Simulation summary

r²SCAN on HSE06 geometries run on GaN, Re atom occupying a Ga lattice site, charge +2, spin 1, about C3v symmetry, nucleus: Ga with 4 N at 1.92 to 2.04 Å, 3.21 Å from the atom with the most spin, mean of 3 alike (remark: the isotropic part lacks core polarization; in a test radical the isotropic part was over 25% off the all-electron value) finished: isotropic ⁶⁹Ga hyperfine coupling a = 52.5 MHz, axial ⁶⁹Ga hyperfine coupling b (A∥ = a + 2b) = 3.77 MHz